Computed values

When SbP3O9 in Cc, monoclinic is calculated with r2SCAN, the b-axis hole mass m_h,b is 6.8 mₑ, the hole effective mass at 18° from [101] is 12 mₑ and the hole effective mass at 3° from [10−1] is 15 mₑ.
We ran r2SCAN on intermetallic Y4Cu3In in R-3m, rhombohedral and found that its electronic density of states at the Fermi level N(E_F) is 0.66 per eV per atom.
When C16H24MnN6O10S4 in P-1 is calculated with r2SCAN+rVV10, the net spin moment is 0.1 μ_B/atom.
We ran r2SCAN on NaLi2BP2O8 in P-1, triclinic and found that its electron effective mass m_e* at 21° from c is 0.56 mₑ, its electron effective mass m_e* at 5° from a is 0.58 mₑ and its electron effective mass m* along a direction tilted 13° from the reciprocal axis b* is 0.60 mₑ.